Computed values

bare TiN(100), reaction Ru(EtCp)2 → Ru(EtCp)* + EtCp* (Ru(EtCp)2 = bis(ethylcyclopentadienyl)ruthenium), 1.16 nm² cell by RPBE//r²SCAN+rVV10 (remark: not checked against measurements) => energy change of reaction from isolated reactants to adsorbed products 0.82 eV
elementary step cyclo[CCH2CH2CHCCH2CH2CH]* → cyclo[CCH2CH2CHCCHCH2CH]* + H* on the Ir(111) surface by optB88-vdW//rev-vdW-DF2 (remark: not checked against measurements) => ΔrE for separately adsorbed species -0.33 eV
splitting of adsorbed Al(N(CH3)2)3F into surface-bound Al(N(CH3)2)3 and one fluorine adatom on the aluminum-terminated (100) face of RuAl by r²SCAN+rVV10//rev-vdW-DF2 (remark: this method puts whole depositions too far uphill) => ΔrE for separately adsorbed species 0.34 eV
MoO2Br2* dissociation to MoOBr2* + O* at the (110) surface of molybdenum by RPBE//rev-vdW-DF2 (remark: this method puts whole depositions too far uphill) => ΔrE for separately adsorbed species -0.13 eV